Simulation summary

Compound & Space group & Case & Method & E_vac − EF [eV] & lab value \\
\hline
NiSi2 & #58 & (010)-oriented surface, spin-unpolarized & r²SCAN & 4.53 & NiSi2 (Fm-3m): work function 5.03 eV \\
Y2RhPt & #225 & (211)-oriented surface & r²SCAN & 3.15 & - \\
Au2HfIn & Fm-3m & (111) surface & PBE & 4.56 & - \\
LaNi2Be2 & #139 & (103)-oriented surface, spin-unpolarized & r²SCAN & 3.47 & - \\
B2 AuZn & Pm-3m & (110) surface & r²SCAN & 4.85 & - \\
ThGe & #225 & (100)-oriented surface & r²SCAN & 3.90 & - \\
LaYRu4 & P-3m1 & (0001) surface & PBE & 2.38 & - \\
Th2CN & I41/amd & (100) surface & PBE & 2.06 & - \\
LaNb3Mo & #129 & (001)-oriented surface & PBE & 2.70 & - \\
BaLuPt2 & #11 & (001)-oriented surface & r²SCAN & 2.28 & - \\
ZrVP & #62 & (110)-oriented surface & r²SCAN & 3.64 & - \\
B2 PdBe & #221 & (210)-oriented surface & r²SCAN & 4.58 & - \\
D022 TaPd3 & #139 & (112)-oriented surface & r2SCAN+rVV10 & 5.00 & - \\
Zr2Ni & #63 & (111)-oriented surface, spin-unpolarized & r²SCAN & 3.92 & - \\
Y2NiPt & #225 & (211)-oriented surface, spin-unpolarized & r²SCAN & 3.09 & - \\
Rb4LiSiO4 & I-4 & (310) surface & PBE & 1.53 & - \\
L10 AgAu & #123 & (201)-oriented surface & r²SCAN & 4.59 & - \\
RhH & #225 & (311)-oriented surface & r²SCAN & 5.35 & - \\
Ac2Ru & I4/mcm & (100) surface & PBE & 2.37 & - \\
CoO2 & #164 & (0001)-oriented surface & PBE & 7.59 & - \\
TiS & P63/mmc & (10-12) surface & PBE & 3.60 & - \\
YRe2 & Fd-3m & (110) surface & PBE & 3.78 & - \\
LaPd2Tl & #225 & (110)-oriented surface & r²SCAN & 2.94 & - \\
Pt5Si2 & #15 & (20-1)-oriented surface & r²SCAN & 5.32 & - \\